Simulation summary

At the BEEF-vdW level, Cd3Zn2S4Se (R3m) shows an electron effective mass of 0.12 mₑ.
According to r2SCAN, CaZnMo2O8 (I-4) has an electron effective mass of 1.37 mₑ.
At the r2SCAN level, Li2MgZnBi2 (P-4m2) (remark: doubtful: the gap is so narrow that the bands may be inverted) shows an electron effective mass of 0.02 mₑ.
At the PBEsol level, Ti2Ir2BiSb (P-4m2) (remark: doubtful) shows an electron effective mass of 0.68 mₑ.